DFT results

Task: estimate the r2SCAN result for La3IrNi2Pb3 (space group P-62m) (-1.5% biaxial strain in the (0001) plane).
Answer: electronic density of states near the Fermi level (within about 0.2 eV) 0.452 states/eV per atom, strain energy per atom 4.246 meV atom⁻¹ and mean in-plane stress σ∥ (positive = tensile) -1.944 GPa

Q: What does r2SCAN give for tetragonal Al8 Cr1 (space group I4/mmm)?
A: The electronic density of states near the Fermi level (within about 0.2 eV) is 0.466 states/eV per atom, the spin polarisation near the Fermi level is 5.45 % and the maximum local spin moment is 3.096 μ_B.

Task: estimate the r2SCAN+SOC result for orthorhombic Ag3 Cu2 Sn1 (space group Cmmm).
Answer: electronic density of states near the Fermi level (within about 0.2 eV) 0.277 states/eV per atom

Task: estimate the SCAN result for orthorhombic Fe3 Ni2 Pt1 (space group Cmmm).
Answer: electronic density of states near the Fermi level (within about 0.2 eV) 0.538 states/eV per atom, spin polarisation near the Fermi level -46.81 % and maximum local spin moment 3.000 μ_B

Q: What does PBEsol give for tetragonal Ru1 V6 W1 (space group P4/mmm)?
A: The electronic density of states near the Fermi level (within about 0.2 eV) is 0.955 states/eV per atom.

Q: What does rev-vdW-DF2 give for trigonal B3 In1 P4 (space group P3m1)?
A: The electronic density of states near the Fermi level (within about 0.2 eV) is 0.181 states/eV per atom.

Task: estimate the r2SCAN result for rhombohedral titanium (space group R-3m) (+1.6% uniaxial strain along [1-100], other dimensions held).
Answer: electronic density of states near the Fermi level (within about 0.2 eV) 1.114 states/eV per atom, average vF 2.925 10⁵ m/s, strain energy per atom 1.788 meV atom⁻¹ and tension-positive uniaxial stress 2.872 GPa

Task: estimate the PBEsol result for Sr3RuO6 (space group C2/m).
Answer: electronic density of states near the Fermi level (within about 0.2 eV) 0.490 states/eV per atom, spin polarisation near the Fermi level 93.39 % and maximum local spin moment 1.273 μ_B

Q: What does GFN1-xTB (tight binding) give for orthorhombic C3 Si2 (space group Imm2)?
A: The electronic density of states near the Fermi level (within about 0.2 eV) is 0.203 states/eV per atom.

Task: estimate the PBEsol result for rhombohedral Cr2 Ta5 (space group R-3m) (-0.75% biaxial strain in the (0001) plane).
Answer: electronic density of states near the Fermi level (within about 0.2 eV) 1.113 states/eV per atom, strain energy per atom 1.977 meV atom⁻¹ and mean in-plane stress σ∥ (positive = tensile) -2.286 GPa

Q: What does r2SCAN give for tetragonal Cu2 Sn2 Y1 (space group P4/nmm) (+2% biaxial strain in the (001) plane) (remark: doubtful)?
A: The electronic density of states near the Fermi level (within about 0.2 eV) is 0.299 states/eV per atom and the strain energy per atom is 6.178 meV atom⁻¹.

Task: estimate the rSCAN result for tetragonal Ge3 Pt1 Sr1 (space group I4mm) (-1.5% biaxial strain in the (001) plane).
Answer: electronic density of states near the Fermi level (within about 0.2 eV) 0.309 states/eV per atom